Calculated properties

Q: What does PBEsol give for CrPt9Ag2 [P4/mmm] (spins ferromagnetic)?
A: The formation enthalpy is -0.06 eV atom⁻¹.